{"formula": "chlorinated monoclinic HfO2(-111), with 9.2 Cl per nm²", "case": "reaction Hf* + 4 Cl* + 2 CNCH3(g) → Hf vacancy + HfCl4(CNCH3)2(g) at a top Hf atom (originally bonded to 4 O and 3 Cl), 1.31 nm² cell", "xc": "HSE06-D3(BJ)//r2SCAN+rVV10", "remark": "not checked against measurements; includes the strain of a crowded layer; may include a rearrangement of the surface", "overall reaction energy per atom removed [eV]": 0.29}
{"formula": "anatase TiO₂(101) fluorinated to 10.3 F per nm²", "case": "reaction Ti* + 4 F* + 2 H(Me2amd)(g) → Ti vacancy + TiF2(Me2amd)2(g) + 2 HF(g) (Me2amd = N,N'-dimethylacetamidinate) at a top Ti atom (originally bonded to 4 O and 2 F), 1.16 nm² cell", "xc": "rev-vdW-DF2//r2SCAN+rVV10", "remark": "r2SCAN+rVV10 missed its lab check on which materials etch", "overall reaction energy per atom removed [eV]": 3.88}
{"formula": "CoCl₂(10-14) with one added CoCl₂ unit", "case": "reaction Co* + 2 Cl* + HBr(g) → CoClBr(g) + HCl(g) at the added Co atom (originally bonded to 4 Cl), 1.49 nm² cell", "xc": "r2SCAN+rVV10", "remark": "this method missed its lab check on which materials etch", "overall reaction energy per atom removed [eV]": 1.28}
{"formula": "YF₃(010) with one added YF₃ unit", "case": "reaction Y* + 3 F* + SiCl4(g) → YF2Cl(g) + SiFCl3(g) at the added Y atom (originally bonded to 6 F), 1.66 nm² cell", "xc": "rev-vdW-DF2//r2SCAN+rVV10", "remark": "r2SCAN+rVV10 missed its lab check on which materials etch", "overall reaction energy per atom removed [eV]": 2.59}
{"formula": "β-ZrF4(100) with one added ZrF4 unit", "case": "reaction Zr* + 4 F* + 3 Si(CH3)3(OCH3)(g) → ZrF(OCH3)3(g) + 3 SiF(CH3)3(g) at the added Zr atom (originally bonded to 6 F), 1.54 nm² cell", "xc": "r2SCAN+rVV10", "remark": "this method missed its lab check on which materials etch", "overall reaction energy per atom removed [eV]": 1.75}
{"formula": "SnF₄ in its bulk form", "sg": "I4/mmm", "case": "etch reaction SnF4(s) + 2 CH3COOH(g) → SnF2(CH3COO)2(g) + 2 HF(g)", "xc": "ωB97M-V//r2SCAN+rVV10", "remark": "only r2SCAN+rVV10 has a lab check's verdict", "overall reaction energy per atom removed [eV]": 1.28}
{"formula": "glassy ZrF₄", "case": "reaction Zr* + 4 F* + 2 H2(g) → Zr vacancy + ZrH2F2(g) + 2 HF(g) at a top Zr atom (originally bonded to 6 F), 1.39 nm² cell", "xc": "RPBE//r2SCAN+rVV10", "remark": "r2SCAN+rVV10 missed its lab check on which materials etch; one site of one small amorphous model", "overall reaction energy per atom removed [eV]": 5.68}
{"formula": "GaF3(01-12) with one added GaF3 unit", "case": "reaction Ga* + 3 F* + TMEDA(g) → GaF3(TMEDA)(g) (TMEDA = tetramethylethylenediamine) at the added Ga atom (originally bonded to 6 F), 2.01 nm² cell", "xc": "HSE06-D3(BJ)//r2SCAN+rVV10", "remark": "not checked against measurements", "overall reaction energy per atom removed [eV]": 0.38}
{"formula": "bulk MnCl2", "sg": "R-3m", "case": "etch reaction MnCl2(s) + 2 H2O(g) → Mn(OH)2(g) + 2 HCl(g)", "xc": "HSE06-D3(BJ)//r2SCAN+rVV10", "remark": "only r2SCAN+rVV10 has a lab check's verdict", "overall reaction energy per atom removed [eV]": 4.33}
{"formula": "LaCl₃ in its bulk form", "sg": "P63/m", "case": "etch reaction LaCl3(s) + 2 H2(g) → LaH2Cl(g) + 2 HCl(g)", "xc": "rev-vdW-DF2//r2SCAN+rVV10", "remark": "only r2SCAN+rVV10 has a lab check's verdict", "overall reaction energy per atom removed [eV]": 8.05}
{"formula": "NiCl₂(10-14) with one added NiCl₂ unit", "case": "reaction Ni* + 2 Cl* + H(Me2amd)(g) → NiCl(Me2amd)(g) + HCl(g) (Me2amd = N,N'-dimethylacetamidinate) at the added Ni atom (originally bonded to 4 Cl), 1.44 nm² cell", "xc": "HSE06-D3(BJ)//r2SCAN+rVV10", "remark": "r2SCAN+rVV10 missed its lab check on which materials etch", "overall reaction energy per atom removed [eV]": 1.58}
{"formula": "(01-12) FeF₃ at the fivefold site", "case": "reaction Fe* + 3 F* + 2 Hacac(g) → Fe vacancy + FeF(acac)2(g) + 2 HF(g) at a top Fe atom (originally bonded to 5 F), 1.33 nm² cell", "xc": "r2SCAN+rVV10", "remark": "this method missed its lab check on which materials etch", "overall reaction energy per atom removed [eV]": 3.67}
{"formula": "α-AlF3(01-12) at its sixfold site", "case": "reaction Al* + 3 F* + 2 HNMe2(g) → Al vacancy + AlF(NMe2)2(g) + 2 HF(g) at a top Al atom (originally bonded to 6 F), 1.92 nm² cell", "xc": "HSE06-D3(BJ)//r2SCAN+rVV10", "remark": "r2SCAN+rVV10 missed its lab check on which materials etch", "overall reaction energy per atom removed [eV]": 7.18}
{"formula": "bulk MgF2", "sg": "P42/mnm", "case": "etch reaction MgF2(s) + 2 Htfac(g) → Mg(tfac)2(g) + 2 HF(g) (tfac = trifluoroacetylacetonate)", "xc": "ωB97M-V//r2SCAN+rVV10", "remark": "only r2SCAN+rVV10 has a lab check's verdict", "overall reaction energy per atom removed [eV]": 2.43}
{"formula": "ScF3(100) at its fivefold site", "case": "reaction Sc* + 3 F* + PEt3(g) → Sc vacancy + ScF3(PEt3)(g) at a top Sc atom (originally bonded to 5 F), 1.62 nm² cell", "xc": "rev-vdW-DF2//r2SCAN+rVV10", "remark": "not checked against measurements; includes a rearrangement of the surface; the vacancy's form may be peculiar to r2SCAN+rVV10", "overall reaction energy per atom removed [eV]": 3.66}
{"formula": "fluorinated rutile SnO2(110), with 9.3 F per nm²", "case": "reaction Sn* + 4 F* + 2 Si(CH3)3(OCH3)(g) → Sn vacancy + SnF2(OCH3)2(g) + 2 SiF(CH3)3(g) at a top Sn atom (originally bonded to 5 O and 1 F), 1.29 nm² cell", "xc": "HSE06-D3(BJ)//r2SCAN+rVV10", "remark": "r2SCAN+rVV10 missed its lab check on which materials etch; sensitive to the slab's thickness", "overall reaction energy per atom removed [eV]": 5.16}
{"formula": "PbF₂ in its bulk form", "sg": "Fm-3m", "case": "etch reaction PbF2(s) + 2 CH4(g) → Pb(CH3)2(g) + 2 HF(g)", "xc": "HSE06-D3(BJ)//r2SCAN+rVV10", "remark": "only r2SCAN+rVV10 has a lab check's verdict", "overall reaction energy per atom removed [eV]": 5.25}
{"formula": "fluorinated monoclinic HfO2(-111), with 18.3 F per nm²", "case": "reaction Hf* + 4 F* + 4 CH3COOH(g) → Hf vacancy + Hf(CH3COO)4(g) + 4 HF(g) at a top Hf atom (originally bonded to 6 F; already out on the surface, 6.3 Å from its lattice site), in a rebuilt form of the surface, 1.31 nm² cell", "xc": "rev-vdW-DF2//r2SCAN+rVV10", "remark": "r2SCAN+rVV10 missed its lab check on which materials etch; the surface has many rebuilt forms, and lower ones may exist; the surface is metastable, as it has a lower form", "overall reaction energy per atom removed [eV]": 2.56}
{"formula": "glassy HfOF₂", "case": "reaction Hf* + 4 F* + 4 C2H6(g) → Hf vacancy + Hf(C2H5)4(g) + 4 HF(g) at a top Hf atom (originally bonded to 6 F), 1.39 nm² cell", "xc": "RPBE//r2SCAN+rVV10", "remark": "r2SCAN+rVV10 missed its lab check on which materials etch; one site of one small amorphous model", "overall reaction energy per atom removed [eV]": 10.91}